Simulation summary

compound & case & functional & remark & result \\
\hline
a-InGaZnO4 (cooling rate 270 K/ps) & Zn atom (neighbours O at 1.94, 2.02, 2.05, 2.15 and 2.19 Å; nearest metal Ga at 2.75 Å), defect-free, melt-quenched sample 8 & HSE06 ΔSCF on r2SCAN geometries & not checked against measurements; a learned potential made the glass & Zn 2p chemical shift in binding energy, referenced to the average of all Zn sites in the defect-free film -0.26 eV \\
methylated a-SiO2 representing SiOCH, with surface densities of 2.8 nm⁻² for Si-CH3 and 1.4 nm⁻² for OH & reaction O-H* + SiH3(NiPr2) → O-SiH3* + HNiPr2 (SiH3(NiPr2) = (diisopropylamino)silane), 1.45 nm² supercell, gas pressure 10 Pa & transition-state theory on ωB97M-V//r2SCAN+rVV10 & r2SCAN+rVV10 missed its lab check on sticking probabilities; one patch of a glass that a learned potential made; the slab may have a lower form & Arrhenius Ea of the reaction from the adsorbed state at 250 °C 0.37 eV; lg(k/s⁻¹) for the reaction starting from the adsorbed state, 250 °C 8.2; lg(k_rev/s⁻¹), T = 250 °C 3.4; log10 γ (γ = reaction probability per collision) at 250 °C -3.8 \\